Computed values

formula; symmetry; system; functional; remark; result
amorphous Al2O3 with 7.2 OH per nm²; -; "surface Al atom (bonded to 5 O, and to O of the adsorbate; 1.9 Å below the adsorbate-free surface's top heavy atom) beside intact adsorbed benzaldehyde, coverage 0.90 per nm²"; r2SCAN ΔSCF on r2SCAN+rVV10 geometries; "its lab check passed, but had no case like this; one small patch, and a learned potential made the glass; the surface is metastable, as it has a lower form"; "binding energy offset of the aluminum 2p3/2 photoemission peak from the substrate's own peak 0.80 eV; Al 2p3/2 BE shift from the substrate line (initial-state part only) 0.69 eV; screening component of the substrate-referenced aluminum 2p3/2 binding-energy shift 0.11 eV"
the reaction Me-amd* + H2O* → HMe-amd* + OH* on Ru(10-15); -; HMe-amd: N,N'-dimethylacetamidine, Me-amd: N,N'-dimethylacetamidinate; harmonic transition-state theory on rev-vdW-DF2; "this method missed its lab check on barriers; no saddle, as the path falls straight to the products"; "log10 of the forward reaction rate per site in s⁻¹ at unit coverages and 200 °C 8.3; log10 of the forward reaction rate per site in s⁻¹ at unit coverages and 300 °C 8.8; log10 of the forward reaction rate per site in s⁻¹ at unit coverages and 400 °C 9.1; lg(k_rev/s⁻¹) at 300 °C, site-normalised, unit coverages 7.6"
the gas-phase reaction BF3(CO) → BF3 + CO; -; -; ωB97M-V//PBE0-D3(BJ); "this method missed its lab check; a ligand is only loosely held"; "ΔH_diss(298 K) of the bond 7.9 kJ mol⁻¹; ΔG (298 K, 1 bar) -24 kJ mol⁻¹; ΔG (500 K, 1 bar) -48 kJ mol⁻¹; ΔG (700 K, 1 bar) -72 kJ mol⁻¹"
Si(100)-(2×1):H with H–Si–Si–H dimers; -; "Mo atom (in ClMoO2; bonded to 2 O and Cl, and to Si of the surface) of the adsorbed product of the step Si-H* + MoO2Cl2 → Si-MoO2Cl* + HCl, at a coverage of 0.85/nm²"; r2SCAN ΔSCF on r2SCAN+rVV10 geometries; "its lab check passed, but had no case like this; its calibration, in a metal, may not carry over; the product may have lower forms; less sure, as electrons probably drifted into a level that the hole pulls down; functionals disagree widely; less sure for a transition metal in a compound"; BE(Mo 3d5/2) relative to E_vac of the surface prior to adsorption (single-line experimental calibration) 235.35 eV
rhodium silicide (Rh2Si); Pnma; (001) surface plane, outer planes as cut: Rh/Si/Rh/Rh at depths of 0.0/0.3/0.9/1.7 Å, axes: 5.5 × 3.9 × 7.4 Å; rev-vdW-DF2; not checked against measurements; surface energy per unit area 2.39 J m-2
gaseous GaH2Br; -; name: bromodihydridogallium; CCSD(T)//ωB97X-D3(BJ); not checked against measurements; "ionization energy (adiabatic) 10.19 eV; vertical EA 0.29 eV; adiabatic electron affinity (AEA) 0.80 eV; vertical detachment energy of the anion 1.76 eV"
amorphous indium gallium oxide with an atomic In:Ga ratio of 1:1; -; O atom (bonded to 3 In and 1 Ga at 2.11 to 2.22 Å), sample 2, generated by quenching, no defect introduced; LAK on r2SCAN geometries; "such values missed their lab check; a learned potential made the glass"; C_Q (e²qQ/h) of ¹⁷O 3.40 MHz
gaseous Mn2(CO)10 in the saturated vapor over solid Mn2(CO)10; -; molecular crystal, sp. gr. C2/c, Z(primitive) = 2; r2SCAN-D4//rev-vdW-DF2; "the same calculation in rev-vdW-DF2 missed its lab check on differences between like compounds; melting and decomposition are ignored; this method overstates metal-organics' vapor pressures, on average over tenfold"; mole fraction at the temperature giving a vapor pressure of 1 Torr 1
lanthanum palladium antimonide (LaPd2Sb2); P4/nmm; after r2SCAN structural relaxation; HSE06 + Boltzmann transport with a constant relaxation time; the same calculation in r2SCAN missed its lab check on Hall coefficients for a constant mean free path; "ordinary low-field Hall coefficient R_H for B ∥ a at 295 K (negative for electrons) 6.31 ×10⁻¹⁰ m³/C; normal Hall coefficient at 295 K in a weak magnetic field parallel to c (negative for n-type conduction) -1.61 ×10⁻¹⁰ m³/C; direction-averaged ordinary low-field Hall coefficient R_H at 295 K (negative for electrons) 3.67 ×10⁻¹⁰ m³/C"
the gas-phase dissociative ionization e⁻ + SiHMe(OEt)2 → SiHMe(OEt)⁺ + OEt + 2 e⁻; -; -; ωB97M-V//ωB97X-D3(BJ); "not checked against measurements; a structure keeps a stray imaginary mode"; 0 K thermochemical threshold energy 11.32 eV
the gas-phase dissociative electron attachment e⁻ + BHFCl → BFCl + H⁻; -; -; B2GP-PLYP-D3(BJ)//ωB97X-D3(BJ); not checked against measurements; 0 K thermochemical threshold energy 3.95 eV
cleavage of the Al–O bond by H2O2 (O–O bond retained) in water for the Al(OH)F(H2O)-OAl(OH)2(H2O) cluster model of Al2O3; -; with 3 extra explicit water molecules and 1 M etchant, route where the new group first attaches to the metal; LC-ωPBE-D3(BJ)/SMD//B3LYP-D4; "this method missed its lab check; the change with temperature is unreliable; the metal has fewer neighbors than in many solids, so may react far more easily than its film; the metal may hold too few waters; ωB97M-V's barriers on metals are below measured ones; forms with a further bridge, which can be much lower, were left out"; log10 of the per-bond transition state theory rate in s⁻¹ at 80 °C in 1 M etchant 6.5